Computed values

With harmonic transition-state theory on rev-vdW-DF2, we obtain for CH2NH2* → CH2* + NH2* on Si-terminated CoSi2(111) (remark: this method missed its lab check on barriers) a log10(kf/s⁻¹) at 200 °C of 7.6, a log10(kf/s⁻¹) at 300 °C of 8.7, a log10(kf/s⁻¹) at 400 °C of 9.5 and a log10 of the backward rate constant in site⁻¹ s⁻¹ at 300 °C and unit coverages of 0.3.